Calculations on Cd2 Ga3 P3 Se2 (Pca21, no. 29) with r2SCAN+rVV10 yield a cell volume per atom of 22.9 Å³/atom.